Computed values

r2SCAN meta-GGA predicts that the (11-20) CaZn2AsSb surface [P3m1] (4.3 Å film) has an E_vac − E_VBM of 4.77 eV.
EAM (force field) predicts that the (100) CoAg2Cu surface [Ama2] (8.6 Å film) has a specific surface energy of 1.12 J m⁻².
PW91 predicts that In2GaAl3P6 [Cm] (remark: doubtful: it includes the strain energy of another functional's geometry) has a formation energy from the elements of -0.48 eV per atom.
DFT (PBEsol) gives neutral antisite iron on the chromium sublattice (FeCr) in FeCr2S4 (iron chromium sulfide) [Fd-3m] (28-atom cell) a D(E) averaged from about 0.4 eV below to about 0.4 eV above EF of 0.625 states/eV per atom, a spin polarisation in the vicinity of the Fermi level of 44.95 %, a total magnetic moment per cell of 8.257 Bohr magnetons and a maximum site-projected spin moment of 2.622 Bohr magnetons.
PET-OMAD-S (machine-learned potential) predicts that neutral antisite arsenic on the phosphorus sublattice (AsP) in Ga3PAsSb [P3m1] (24-atom cell, from the pure elements) has an E_f of 0.05 eV.
MACE-MPA-0 (machine-learned potential) predicts that HfSnGeSiO8 [Imm2] has an atomic volume of 10.7 Å³ per atom.
GFN1-xTB (tight binding) predicts that a neutral S vacancy (site 1 of 4) in NbW2SnS8 [P-6m2] (36-atom cell) (remark: doubtful: it relaxed to a cell whose proportions differ from the given one's by over 8%) has a D(E) averaged from about 0.4 eV below to about 0.4 eV above EF of 0.313 states/eV per atom.
DFT (PBEsol) predicts that a neutral O vacancy in CoV2O4 [Fd-3m] (28-atom cell) (remark: doubtful) has a D(E) averaged from about 0.4 eV below to about 0.4 eV above EF of 0.812 states/eV per atom, a spin polarisation in the vicinity of the Fermi level of -37.53 % and a maximum site-projected spin moment of 2.123 Bohr magnetons.
DFT (PBEsol) predicts that AuCuSn2 [P-3m1] has a D(E) averaged from about 0.2 eV below to about 0.2 eV above EF of 0.344 states/eV per atom and a mean Fermi speed of 11.01 10⁵ m/s.
r2SCAN meta-GGA gives the (010) Fe2Co surface [Fmmm] (9.9 Å film) an electron work function of 4.95 eV.
DFT-LDA predicts that a neutral In-on-P antisite in In2Al2PAs3 [R3m] (32-atom cell) has an avg. 1NN radial relaxation around the defect (+ outward, − inward) of 0.156 angstrom and a largest displacement of a host atom of 0.287 angstrom.
MACE-MPA-0+D3(BJ) (machine-learned potential) gives neutral oxygen in an interstitial position (O_i) in TiSnS3Se [P3m1] (24-atom cell, from the pure elements) an E_f of -1.28 eV.
r2SCAN meta-GGA gives a neutral oxygen vacancy defect (VO) in ThOSe (thorium oxyselenide) [P4/nmm] (24-atom cell) an avg. 1NN radial relaxation around the defect (+ outward, − inward) of 0.046 angstrom and a largest displacement of a host atom of 0.052 angstrom.
DFT (PBE) predicts that β-germanium nitride has an atomic volume of 12.7 Å³ per atom.
HSEsol predicts that the (11-20) surface of NaAuTe [P63/mmc] (9.4 Å film) has a calculated minimum direct band gap of 2.861 eV.
DFT (PBE) gives MgCuO2 [Pmn21] a calculated energy gap of 0.00 eV.